First-principles data

Compound  Case  Theory  Remark  Result
the reaction SiBr2CH3* → SiBrCH3* + Br* on Si-terminated NbSi2(10-12)  -  harmonic transition-state theory on optB88-vdW//rev-vdW-DF2  the same calculation in rev-vdW-DF2 missed its lab check on barriers; no saddle, as the path falls straight to the products  log10 k_f(200 °C) in s⁻¹ 11.5; log10 k_f(300 °C) in s⁻¹ 11.7; log10 k_f(400 °C) in s⁻¹ 11.8; log10 k_b (s⁻¹ per site, unit coverages) at 300 °C 8.2
dissociation of adsorbed Mo(CH3)Cl2 into adsorbed Mo(CH3)Cl and Cl on Mo(110)  -  harmonic transition-state theory on RPBE//rev-vdW-DF2  -  log10 k_f(200 °C) in s⁻¹ 13.0; log10 k_f(300 °C) in s⁻¹ 13.1; log10 k_f(400 °C) in s⁻¹ 13.1; log10 k_b (s⁻¹ per site, unit coverages) at 300 °C 3.6
decomposition of chemisorbed or physisorbed Ti(NH2)Br2 to surface-bound Ti(NH)Br2 and H on N/Ti-terminated TiN(100)  -  harmonic transition-state theory on rev-vdW-DF2  this method missed its lab check on barriers  log10 k_f(200 °C) in s⁻¹ 3.8; log10 k_f(300 °C) in s⁻¹ 5.3; log10 k_f(400 °C) in s⁻¹ 6.4; log10 k_b (s⁻¹ per site, unit coverages) at 300 °C 7.5
elementary step Al(C2H5)Cl* → AlCl* + C2H5* on CoAl(110) with mixed Al/Co termination  -  harmonic transition-state theory on rev-vdW-DF2  this method missed its lab check on barriers  log10 k_f(200 °C) in s⁻¹ 8.2; log10 k_f(300 °C) in s⁻¹ 8.8; log10 k_f(400 °C) in s⁻¹ 9.2; log10 k_b (s⁻¹ per site, unit coverages) at 300 °C 7.5
the reaction star-C4* → CCC* + C* on Si-terminated CoSi2(111)  star-C4: three bare carbon atoms around a fourth  harmonic transition-state theory on rev-vdW-DF2  this method missed its lab check on barriers; the surface itself rearranges  log10 k_f(200 °C) in s⁻¹ -0.1; log10 k_f(300 °C) in s⁻¹ 2.3; log10 k_f(400 °C) in s⁻¹ 4.0
surface reaction CH3C(C)C(C)CH3_ads → CH3C(C)CCH3_ads + C_ads over Ru(0001)  -  harmonic transition-state theory on optB88-vdW//rev-vdW-DF2  the same calculation in rev-vdW-DF2 missed its lab check on barriers  log10 k_f(200 °C) in s⁻¹ -0.4; log10 k_f(300 °C) in s⁻¹ 2.0; log10 k_f(400 °C) in s⁻¹ 3.7; log10 k_b (s⁻¹ per site, unit coverages) at 300 °C 4.7
the reaction cyclo[CH2CH2CH2CH2CH2]* → cyclo[CH2CH2CH2CH2CH]* + H* on Si-terminated C54-TiSi2(111)  -  harmonic transition-state theory on rev-vdW-DF2  this method missed its lab check on barriers  log10 k_f(200 °C) in s⁻¹ -2.3; log10 k_f(300 °C) in s⁻¹ 0.0; log10 k_f(400 °C) in s⁻¹ 1.7; log10 k_b (s⁻¹ per site, unit coverages) at 300 °C 1.2; log10 of the reaction probability per incident gas molecule at 300 °C -12.4
dissociation of adsorbed CF2O into adsorbed CF2 and O on Co(0001)  -  harmonic transition-state theory on rev-vdW-DF2  this method missed its lab check on barriers  log10 k_f(200 °C) in s⁻¹ 6.4; log10 k_f(300 °C) in s⁻¹ 7.5; log10 k_f(400 °C) in s⁻¹ 8.4; log10 k_b (s⁻¹ per site, unit coverages) at 300 °C 4.4; log10 of the reaction probability per incident gas molecule at 300 °C -5.1
the reaction NH3* → NH2* + H* on Si-terminated tetragonal MoSi2(112)  -  harmonic transition-state theory on RPBE//rev-vdW-DF2  -  log10 k_f(200 °C) in s⁻¹ 4.0; log10 k_f(300 °C) in s⁻¹ 5.5; log10 k_f(400 °C) in s⁻¹ 6.5; log10 k_b (s⁻¹ per site, unit coverages) at 300 °C -0.9; log10 of the reaction probability per incident gas molecule at 300 °C -5.6
reaction Mo((CH3)3CNH)((CH3)3CN)(NH2)* → Mo((CH3)3CNH2)((CH3)3CN)(NH)* on Mo/N-terminated β-Mo2N(001)  -  harmonic transition-state theory on RPBE//rev-vdW-DF2  the program warned about an electronic state  log10 k_f(200 °C) in s⁻¹ 4.6; log10 k_f(300 °C) in s⁻¹ 6.3; log10 k_f(400 °C) in s⁻¹ 7.5
reaction [CH3][N]1[SiH]2[N]([CH3])[C]12[CH3]* → cyclo[C(CH3)(NCH3)N(CH3)SiH]* on Ir(111)  -  harmonic transition-state theory on r2SCAN+rVV10//rev-vdW-DF2  the same calculation in rev-vdW-DF2 missed its lab check on barriers; a pose with a barely broken bond is lower; it probably has a faster way to split; further bonds break past the saddle  log10 k_f(200 °C) in s⁻¹ 8.9; log10 k_f(300 °C) in s⁻¹ 9.6; log10 k_f(400 °C) in s⁻¹ 10.1
reaction Ti(CH2)(CH3)Cp2* → Ti(CH3)Cp2* + CH2* on Al-terminated Al3Ti(110)  -  harmonic transition-state theory on RPBE//rev-vdW-DF2  no saddle was found on the path  log10 k_f(200 °C) in s⁻¹ 12.3; log10 k_f(300 °C) in s⁻¹ 12.5; log10 k_f(400 °C) in s⁻¹ 12.6; log10 k_b (s⁻¹ per site, unit coverages) at 300 °C 13.1
dissociation step cyclo[CH2CH2CHCHCH]_ads → CpH_ads + H_ads on the RuAl(100) slab terminated by Al  -  harmonic transition-state theory on optB88-vdW//rev-vdW-DF2  the same calculation in rev-vdW-DF2 missed its lab check on barriers  log10 k_f(200 °C) in s⁻¹ 1.3; log10 k_f(300 °C) in s⁻¹ 3.3; log10 k_f(400 °C) in s⁻¹ 4.8; log10 k_b (s⁻¹ per site, unit coverages) at 300 °C 2.8
the reaction Rh(CH2CHCH2)(CO)* → Rh(CH2CHCH2)* + CO* on Rh(111)  -  harmonic transition-state theory on RPBE//rev-vdW-DF2  an earlier saddle may be higher  log10 k_f(200 °C) in s⁻¹ 10.4; log10 k_f(300 °C) in s⁻¹ 10.8; log10 k_f(400 °C) in s⁻¹ 11.1; log10 k_b (s⁻¹ per site, unit coverages) at 300 °C 11.1
decomposition of chemisorbed or physisorbed CH2CH to surface-bound C2H2 and H on Hf/N-terminated HfN(100)  -  harmonic transition-state theory on r2SCAN+rVV10//rev-vdW-DF2  the same calculation in rev-vdW-DF2 missed its lab check on barriers; the program warned about an electronic state  log10 k_f(200 °C) in s⁻¹ 4.9; log10 k_f(300 °C) in s⁻¹ 6.3; log10 k_f(400 °C) in s⁻¹ 7.3; log10 k_b (s⁻¹ per site, unit coverages) at 300 °C 5.4
the reaction SiF4* → SiF3* + F* on Ni-terminated δ-Ni2Si(100) (axes b < a < c)  -  harmonic transition-state theory on r2SCAN+rVV10//rev-vdW-DF2  the same calculation in rev-vdW-DF2 missed its lab check on barriers  log10 k_f(200 °C) in s⁻¹ 2.5; log10 k_f(300 °C) in s⁻¹ 4.1; log10 k_f(400 °C) in s⁻¹ 5.3; log10 k_b (s⁻¹ per site, unit coverages) at 300 °C 3.2; log10 of the reaction probability per incident gas molecule at 300 °C -7.5
CH3N(ads) → CH2N(ads) + H(ads) on Al-terminated γ-TiAl(110)  -  harmonic transition-state theory on RPBE//rev-vdW-DF2  -  log10 k_f(200 °C) in s⁻¹ 2.1; log10 k_f(300 °C) in s⁻¹ 3.8; log10 k_f(400 °C) in s⁻¹ 5.0; log10 k_b (s⁻¹ per site, unit coverages) at 300 °C 3.3
SiHF* ⟶ SiF* + H* dissociation on the mixed Ru/Si-terminated (110) facet of RuSi (CsCl type)  -  harmonic transition-state theory on rev-vdW-DF2  this method missed its lab check on barriers  log10 k_f(200 °C) in s⁻¹ 6.6; log10 k_f(300 °C) in s⁻¹ 7.7; log10 k_f(400 °C) in s⁻¹ 8.6; log10 k_b (s⁻¹ per site, unit coverages) at 300 °C 7.1
SiICH3* → SiCH3* + I* step on the Si-terminated PtSi(011) slab (axes b < a < c)  -  harmonic transition-state theory on optB88-vdW//rev-vdW-DF2  the same calculation in rev-vdW-DF2 missed its lab check on barriers  log10 k_f(200 °C) in s⁻¹ 11.3; log10 k_f(300 °C) in s⁻¹ 11.5; log10 k_f(400 °C) in s⁻¹ 11.6; log10 k_b (s⁻¹ per site, unit coverages) at 300 °C 7.7
dissociation step *Si(CH3)(CHCH2) → *SiCH3 + *CH2CH on the (111) facet of Cu  -  harmonic transition-state theory on r2SCAN+rVV10//rev-vdW-DF2  the same calculation in rev-vdW-DF2 missed its lab check on barriers; the saddle has no imaginary mode on a rigid slab  log10 k_f(200 °C) in s⁻¹ 6.8; log10 k_f(300 °C) in s⁻¹ 7.8; log10 k_f(400 °C) in s⁻¹ 8.5; log10 k_b (s⁻¹ per site, unit coverages) at 300 °C 11.8
dissociation of CCN* into CN* and C* on Si-terminated RhSi(011) (MnP structure, lattice parameters b < a < c)  -  harmonic transition-state theory on optB88-vdW//rev-vdW-DF2  the same calculation in rev-vdW-DF2 missed its lab check on barriers  log10 k_f(200 °C) in s⁻¹ -7.0; log10 k_f(300 °C) in s⁻¹ -3.5; log10 k_f(400 °C) in s⁻¹ -1.0; log10 k_b (s⁻¹ per site, unit coverages) at 300 °C 0.3
reaction Ta((CH3)3CN)(N(CH3)2)3* → Ta(CH3C(CH2)(CH3)N)(N(CH3)2)3* + H* on Al-terminated Al3Ta(110)  -  harmonic transition-state theory on r2SCAN+rVV10//rev-vdW-DF2  the same calculation in rev-vdW-DF2 missed its lab check on barriers  log10 k_f(200 °C) in s⁻¹ -0.2; log10 k_f(300 °C) in s⁻¹ 2.1; log10 k_f(400 °C) in s⁻¹ 3.7; log10 k_b (s⁻¹ per site, unit coverages) at 300 °C 3.0; log10 of the reaction probability per incident gas molecule at 300 °C 0.0
SiH3I* → SiH3* + I* step on the Si-terminated IrSi(011) slab (axes b < a < c)  -  harmonic transition-state theory on r2SCAN+rVV10//rev-vdW-DF2  the same calculation in rev-vdW-DF2 missed its lab check on barriers; the saddle has no imaginary mode on a rigid slab; it probably has a faster way to split; the saddle is mainly another motion than the bond's breaking  log10 k_f(200 °C) in s⁻¹ 11.9; log10 k_f(300 °C) in s⁻¹ 12.0; log10 k_f(400 °C) in s⁻¹ 12.0; log10 k_b (s⁻¹ per site, unit coverages) at 300 °C -3.7; log10 of the reaction probability per incident gas molecule at 300 °C 0.0
dissociation of adsorbed SiCl2I into SiCl2* and I* on Si-terminated NiSi2(111)  -  harmonic transition-state theory on RPBE//rev-vdW-DF2  -  log10 k_f(200 °C) in s⁻¹ 3.7; log10 k_f(300 °C) in s⁻¹ 5.3; log10 k_f(400 °C) in s⁻¹ 6.4; log10 k_b (s⁻¹ per site, unit coverages) at 300 °C 4.2
the reaction Al(acac)Cl* → Al(acac)* + Cl* on Al/Sc-terminated Al3Sc(111)  acac: acetylacetonate  harmonic transition-state theory on RPBE//rev-vdW-DF2  an earlier saddle may be higher  log10 k_f(200 °C) in s⁻¹ 11.7; log10 k_f(300 °C) in s⁻¹ 12.0; log10 k_f(400 °C) in s⁻¹ 12.2; log10 k_b (s⁻¹ per site, unit coverages) at 300 °C 10.3
reaction N(CH3)2* + NH3* → HN(CH3)2* + NH2* on N-terminated ε-TaN(10-11)  -  harmonic transition-state theory on optB88-vdW//rev-vdW-DF2  the same calculation in rev-vdW-DF2 missed its lab check on barriers  log10 k_fwd (s⁻¹ per site, unit coverages) at 200 °C 1.2; log10 k_fwd (s⁻¹ per site, unit coverages) at 300 °C 3.1; log10 k_fwd (s⁻¹ per site, unit coverages) at 400 °C 4.4; log10 k_b (s⁻¹ per site, unit coverages) at 300 °C 1.0
reaction TiCpCl3* + SiI3* → TiCpCl2* + SiClI3* on Si-terminated TiSi(210) (axes b < c < a)  -  harmonic transition-state theory on RPBE//rev-vdW-DF2  an adsorbate has partly split; a lower path, on which other bonds change too, may exist; a much lower path may exist; further bonds break past the saddle  log10 k_fwd (s⁻¹ per site, unit coverages) at 200 °C 0.4; log10 k_fwd (s⁻¹ per site, unit coverages) at 300 °C 2.4; log10 k_fwd (s⁻¹ per site, unit coverages) at 400 °C 3.9; log10 k_b (s⁻¹ per site, unit coverages) at 300 °C 2.1
dissociation of adsorbed CH3CC into adsorbed CH2CC and H on W(110)  -  harmonic transition-state theory on optB88-vdW//rev-vdW-DF2  the same calculation in rev-vdW-DF2 missed its lab check on barriers  log10 k_f(200 °C) in s⁻¹ 5.7; log10 k_f(300 °C) in s⁻¹ 6.9; log10 k_f(400 °C) in s⁻¹ 7.8; log10 k_b (s⁻¹ per site, unit coverages) at 300 °C 7.6
cleavage of iodine from surface-bound Al(C2H5)2I, with Al(C2H5)2 and I both staying adsorbed, on θ-CuAl2(001) terminated by aluminum  -  harmonic transition-state theory on optB88-vdW//rev-vdW-DF2  the same calculation in rev-vdW-DF2 missed its lab check on barriers  log10 k_f(200 °C) in s⁻¹ 9.5; log10 k_f(300 °C) in s⁻¹ 10.1; log10 k_f(400 °C) in s⁻¹ 10.6; log10 k_b (s⁻¹ per site, unit coverages) at 300 °C 13.1; log10 of the reaction probability per incident gas molecule at 300 °C 0.0
detachment of NO from surface-bound Ni(NO), with both NO and Ni staying adsorbed, on Ni/Si-terminated NiSi(111)  -  harmonic transition-state theory on rev-vdW-DF2  this method missed its lab check on barriers; the surface itself rearranges  log10 k_f(200 °C) in s⁻¹ 5.2; log10 k_f(300 °C) in s⁻¹ 6.2; log10 k_f(400 °C) in s⁻¹ 7.0; log10 k_b (s⁻¹ per site, unit coverages) at 300 °C 1.5
decomposition of chemisorbed or physisorbed CH3CCH2N(CH3)CH3 to surface-bound CH3CCHN(CH3)CH3 and H on Al/Ni-terminated NiAl(110)  -  harmonic transition-state theory on r2SCAN+rVV10//rev-vdW-DF2  the same calculation in rev-vdW-DF2 missed its lab check on barriers  log10 k_f(200 °C) in s⁻¹ 10.0; log10 k_f(300 °C) in s⁻¹ 10.6; log10 k_f(400 °C) in s⁻¹ 11.0; log10 k_b (s⁻¹ per site, unit coverages) at 300 °C 5.9
the reaction Co(cyclo[CCHCHCHCH])(Cp)* → Co(Cp)* + cyclo[CCHCHCHCH]* on Co/Si-terminated CoSi(100)  -  harmonic transition-state theory on rev-vdW-DF2  this method missed its lab check on barriers  log10 k_f(200 °C) in s⁻¹ 4.2; log10 k_f(300 °C) in s⁻¹ 5.8; log10 k_f(400 °C) in s⁻¹ 6.9; log10 k_b (s⁻¹ per site, unit coverages) at 300 °C 2.9